DFT results

ZnPt3 [No. 139], on the lattice of Ir3Zn; DFT (r2SCAN); resistivity times mean free path, ρλ (along c) 12.59 10⁻¹⁶ Ω m²
Cu2BaB2 [No. 139]; DFT (r2SCAN); resistivity times mean free path, ρλ (along c) 20.11 10⁻¹⁶ Ω m²
CuV3Hf2 [No. 166]; DFT (r2SCAN); resistivity times mean free path, ρλ (along c) 11.66 10⁻¹⁶ Ω m²
Zn2CdAl2 [I4/mmm], on the lattice of Zn2InAl2; DFT-PBEsol; resistivity times mean free path, ρλ (along c) 8.925 10⁻¹⁶ Ω m²
Sn2Ir2Zn [No. 164]; DFT (r2SCAN); resistivity times mean free path, ρλ (along c) 23.52 10⁻¹⁶ Ω m²
Sn3In [No. 139]; DFT-PBEsol; resistivity times mean free path, ρλ (along c) 6.531 10⁻¹⁶ Ω m²
PdCuAs [No. 129], on the lattice of RhPdAs; DFT-PBEsol; resistivity times mean free path, ρλ (along c) 11.17 10⁻¹⁶ Ω m²
NiTiSi [No. 129], on the lattice of ZrNiSi; DFT (r2SCAN); resistivity times mean free path, ρλ (along c) 39.84 10⁻¹⁶ Ω m²
LaCo2B2 [I4/mmm], -3% biaxial strain in the (001) plane, other dimensions held; DFT-PBEsol; resistivity times mean free path, ρλ (along c) 9.528 10⁻¹⁶ Ω m²; energy relative to the unstrained cell 30.89 meV/atom; mean in-plane stress, positive in tension -13.50 GPa
Al3Rh2Ru [No. 123], on the lattice of RuCo2Al3; DFT-PBEsol; resistivity times mean free path, ρλ (along c) 17.71 10⁻¹⁶ Ω m²
In3P2As [No. 164], +1% uniaxial strain along [0001], other dimensions held; DFT (r2SCAN); resistivity times mean free path, ρλ (along c) 12.81 10⁻¹⁶ Ω m²; energy relative to the unstrained cell 0.906 meV/atom; uniaxial stress, positive in tension 1.212 GPa
TiLaSiGe2 [No. 119], on the lattice of LaTiAlGe2; DFT-PBEsol; resistivity times mean free path, ρλ (along c) 13.52 10⁻¹⁶ Ω m²
SnZn2Hf3 [No. 123]; DFT (r2SCAN); resistivity times mean free path, ρλ (along c) 34.04 10⁻¹⁶ Ω m²
Zr2Ta2Pt [I4/mmm]; DFT (r2SCAN); resistivity times mean free path, ρλ (along c) 13.71 10⁻¹⁶ Ω m²
VScB4 [No. 191]; DFT (r2SCAN); resistivity times mean free path, ρλ (along c) 32.94 10⁻¹⁶ Ω m²
Ti3Ni2Ga [P4/mmm]; DFT (r2SCAN); resistivity times mean free path, ρλ (along c) 14.79 10⁻¹⁶ Ω m²
YSr2S3 [No. 164], on the lattice of Ca2YS3; DFT-PBEsol; resistivity times mean free path, ρλ (along c) 88.75 10⁻¹⁶ Ω m²
AlSrSi [No. 109], on the lattice of SrGaSi; DFT (r2SCAN) (remark: doubtful); resistivity times mean free path, ρλ (along c) 21.87 10⁻¹⁶ Ω m²
RhPtW [No. 107]; optB86b-vdW; resistivity times mean free path, ρλ (along c) 18.18 10⁻¹⁶ Ω m²
Ti2Si [No. 140]; DFT (r2SCAN); resistivity times mean free path, ρλ (along c) 12.42 10⁻¹⁶ Ω m²; energy relative to the P-62m structure -1.70 meV/atom
AlAuSr2 [No. 160]; DFT (r2SCAN); resistivity times mean free path, ρλ (along c) 24.00 10⁻¹⁶ Ω m²
Al3NiAg2 [No. 123], on the lattice of Rh2NiAl3; DFT-PBEsol; resistivity times mean free path, ρλ (along c) 14.54 10⁻¹⁶ Ω m²
diniobium nitride (Nb2N) [No. 136]; DFT-PBEsol; resistivity times mean free path, ρλ (along c) 8.707 10⁻¹⁶ Ω m²
Al3Pt2Y [No. 191]; DFT (r2SCAN); resistivity times mean free path, ρλ (along c) 13.90 10⁻¹⁶ Ω m²
MoGaB4 [P6/mmm]; DFT-PBEsol; resistivity times mean free path, ρλ (along c) 9.354 10⁻¹⁶ Ω m²
SnPd2La2As [No. 187], on the lattice of La2Pd2GeAs; DFT (r2SCAN); resistivity times mean free path, ρλ (along c) 43.28 10⁻¹⁶ Ω m²
AlMoTi [No. 194]; DFT (r2SCAN); resistivity times mean free path, ρλ (along c) 17.18 10⁻¹⁶ Ω m²
ZnZr2Al2 [No. 139]; DFT (r2SCAN); resistivity times mean free path, ρλ (along c) 19.88 10⁻¹⁶ Ω m²
SnScAl2 [No. 123], on the lattice of Mg2ScSn; DFT (r2SCAN); resistivity times mean free path, ρλ (along c) 9.115 10⁻¹⁶ Ω m²
Pt3BaP [No. 99], on the lattice of SrPt3P; DFT-PBEsol; resistivity times mean free path, ρλ (along c) 11.07 10⁻¹⁶ Ω m²
Zn5Rb [No. 191]; DFT (r2SCAN); resistivity times mean free path, ρλ (along c) 6.633 10⁻¹⁶ Ω m²
Pd3Al2 [I4/mmm]; DFT (r2SCAN); resistivity times mean free path, ρλ (along c) 15.92 10⁻¹⁶ Ω m²